At the r2SCAN meta-GGA level, ScPdAu in Cmcm shows a width of the hyperbolic region of 0.00 eV and a ⟨ε$_2$^inter⟩ (800–2500 nm) of 32.
At the r2SCAN meta-GGA level, MnFeIr$_2$ in P4/mmm shows a G-modulus of 131 GPa, a modulus of elasticity in tension of 331 GPa, a lateral contraction ratio ν of 0.26, a mass per unit volume of 15.2 g/cc, an incompressibility K of 233 GPa and a universal anisotropy of 0.76.